Simulation summary

- low-density a-InGaZnO$_4$ (ρ = 5.24 g/cm³), O atom (neighbours Ga at 1.82 Å (which has 4 O), Ga at 1.87 Å (3 O), In at 2.24 Å (6 O); 3.09 Å from the defect) at an O vacancy (charge +1; the missing O was bonded to 2 Ga and 1 Zn; nearest metals Zn at 1.8 Å, Ga at 1.8 Å, Ga at 2.8 Å, Ga at 3.7 Å and In at 3.9 Å): r2SCAN meta-GGA (remark: a learned potential made the glass; this form is never the stable one in HSE06) site-projected s spin magnetisation (PAW sphere) 0.005 electrons, l = 1 projected spin population in the atom's PAW augmentation sphere 0.055 electrons
- amorphous HfO$_2$/amorphous SiO$_2$ stack sandwiched between TiN(001) electrodes with 1.7 additional oxygen atoms/nm², O atom (bonded to 1 Al at 1.89 Å, 2 Hf at 2.07 to 2.16 Å and 1 Ti at 2.22 Å; bonded to the added Al; 2.1 Å into the amorphous HfO2 from the electrode's outer plane) at Al on N's site (2.3 Å into the amorphous HfO2 from the electrode's outer plane) in a stack: r2SCAN ΔSCF (remark: atoms' shifts narrowly missed their lab check; one small model of the interface; includes a wider rearrangement of the stack; atoms move off their sites; the oxide's binding energies are probably too high) O 1s XPS peak position in binding energy (E$_F$ = 0, calibrated to one measured peak) 531.89 eV
- H-passivated Si(100)-2×1 surface made up of H–Si–Si–H dimers, band of the C-H stretch of CH bonded to two C and Hf (5 modes per cell) at the reacting site after the step Si-H* + HfCp(NMe2)3 → Si-Hf(C5H5)(NMe2)2* + HNMe2, A$_{cell}$ = 1.2 nm²: r2SCAN+rVV10 (remark: the product may have lower forms) average bond length for the stretching mode 1.081 Å, longitudinal interatomic force constant (Cartesian IFC) of the bond 33.6 eV/Å²
- gaseous Sc(iPr-fmd)3, iPr-fmd: N,N'-diisopropylformamidinato: PBE0-D3(BJ) d(Sc-N), centre to ligand 2.201 Å, IAO partial charge of the central Sc atom 1.35 e, QTAIM charge on the central Sc 2.12 e
- gaseous IrCl2(OH)⁻, doublet, anion of: dichloro(hydroxo)iridium: r2SCAN-D4//ωB97X-D3(BJ) quartet–doublet electronic energy gap (E$_Q$ − E$_D$) 0.31 eV
- low quartz (SiO$_2$), F incorporated on the O sublattice, total magnetic moment 1 μB for q = 0 and 0 μB for q = -1, metastable configuration at q = -1: DD-r2SCAN + one-dimensional multiphonon theory with HSE06 coupling (remark: one charge is never the lowest (negative U); near or past the s-wave limit, so it only shows fast capture; such values missed their lab check badly, and real capture can be far faster) σ$_n$ (direct multiphonon, 300 K, q = 0) 5.2e-15 cm²
- reaction intermediate of Al(C$_2$H$_5$)$_3$ + AlH$_3$ → AlH(C$_2$H$_5$)$_2$ + AlH$_2$(C$_2$H$_5$) (ligand exchange, gas phase), spin multiplicity 1, containing both the breaking and the forming bonds: ωB97X-D3(BJ) Al–C separation for the bond created by the reaction 2.12 Å, Al–C Mayer BO (bond made in the reaction) 0.59
- a 3-atom Mn cluster on bare AlN(10-10), lowest form found, unreacted with the surface: rev-vdW-DF2 (remark: the same calculation in r2SCAN+rVV10 missed its lab check; the flat form isn't level) island binding energy per atom with respect to well-separated adatoms (> 0 if bound) 0.33 eV, energy cost of splitting off one atom as an isolated adatom 0.42 eV, per-atom atomization energy of the supported cluster, to free atoms and the bare surface 2.43 eV
- O vacancy near the interface of SiO$_2$ on polar 4H-SiC surfaces, 0.4 Å into the amorphous SiO2 from interface 2, the C face, (000-1), of 4H-SiC against SiO2, total charge 0, reaction: Si-C + H2 → Si-H + H-C: RPBE (remark: one path at one site in one model; not checked against measurements) energy barrier from the initial state to the transition state 0.67 eV, reverse reaction barrier 2.68 eV, total-energy change from initial to final state -2.01 eV
- gas-phase reaction SbI2 → SbI + I: a collision-limit estimate on PBE0-D3(BJ) (remark: not checked against measurements) upper-limit estimate of log10(k$_∞$ / s⁻¹) at T = 200 °C -7.5, upper-limit estimate of log10(k$_∞$ / s⁻¹) at T = 300 °C -3.5, upper-limit estimate of log10(k$_∞$ / s⁻¹) at T = 400 °C -0.7
- ZrO$_2$:(Y,Ta) in the polar Pca2₁ phase, on 12.5% and 12.5% of cation sites respectively, 0 GPa, Zr$_{24}$Y$_4$Ta$_4$O$_{64}$ quasirandom supercell, single configuration: HSE06 hybrid DFT (remark: not checked against measurements) calculated energy band gap (counting any defect levels) 5.25 eV
- aqueous cleavage of the P-O bond of PO(OH)2-OSi(OH)3 (a cluster model of phosphosilicate glass) by F⁻, 1 M etchant, 3 more waters treated explicitly, associative channel: ωB97M-V/SMD//B3LYP-D4 (remark: this method missed its lab check) ΔG‡ component at 25 °C from the electronic energy in vacuum 87.2 kJ mol⁻¹, solvation contribution to the Gibbs free energy of activation (implicit solvent, 25 °C) 19.1 kJ mol⁻¹, zero-point correction to the Gibbs free energy barrier at 25 °C 2.6 kJ mol⁻¹, thermal enthalpy term in the activation free energy at 25 °C -0.1 kJ mol⁻¹, entropic component of the activation free energy (−TΔS, 25 °C) 0.3 kJ mol⁻¹
- aqueous equilibrium [FeCl4]⁻ + Cl⁻ + H2O ⇌ [FeCl5(H2O)]²⁻: PBE0-D3(BJ)/SMD//B3LYP-D4 with 12 explicit outer waters (remark: the same calculation in ωB97M-V/SMD missed its lab check; the method's mean absolute error on like measurements is 2.2 log units) log10 of the association constant at 25 °C -6.4
- OH-terminated amorphous HfO$_2$ (6.7 OH nm⁻²), reaction O-[C3H9Si]* + Hf(NMe2)4 → O-Hf(NMe2)3* + [C3H9Si]NMe2 (Hf(NMe2)4 = tetrakis(dimethylamido)hafnium) at a full inhibitor layer of hexamethyldisilazane (bound by SiMe3(NHSiMe3) + H* → SiC3H9* + SiC3H11N; 2.5 per nm²), less one molecule per cell,, A = 1.19 nm², P = 10 Pa: transition-state theory on ωB97M-V//r2SCAN+rVV10 (remark: not checked against measurements; from a constrained structure, not a true saddle; one patch of a glass that a learned potential made; other bonds change too; with estimated vibrations) lg(r$_{net}$ / s⁻¹) per site, competing pathways excluded, T = 150 °C -5.4, lg(r$_{net}$ / s⁻¹) per site, competing pathways excluded, T = 250 °C -5.9, lg(r$_{net}$ / s⁻¹) per site, competing pathways excluded, T = 350 °C -6.2
- β-Ga2O3 (C2/m), Al on Ga's site next to a vacancy of Ga, charge -3, on the Ga site with 4 O at 1.84 to 1.87 Å, atom: O with 1 Al at 1.87 Å and 2 Ga at 1.91 Å, 1.8 Å from the defect: r2SCAN meta-GGA net Bader charge on O in the ground state -1.40 e, change in O Bader charge relative to the perfect crystal -0.10 e
- amorphous oxide of In and Zn in the atomic ratio 1:3, In atom (neighbours O at 2.11, 2.11, 2.13, 2.13 and 2.18 Å; nearest metal Zn at 3.00 Å; 3.53 Å from the defect) at interstitial H (charge 0; as H on metal; nearest metals Zn at 1.7 Å, Zn at 2.1 Å, Zn at 2.5 Å, Zn at 2.8 Å and Zn at 3.1 Å): r2SCAN meta-GGA (remark: a learned potential made the glass; the structure isn't a minimum in HSE06; this method's Ga and In couplings were 30 to 70% too small in two measured radicals; the isotropic part lacks core polarization; this form is never the stable one in HSE06) A$_{iso}$(¹¹⁵In) -22.2 MHz, principal ¹¹⁵In hyperfine coupling constant of least magnitude -21.5 MHz, ¹¹⁵In A-tensor principal value (middle by absolute value) -22.1 MHz, ¹¹⁵In hyperfine interaction along the principal axis of strongest coupling -22.9 MHz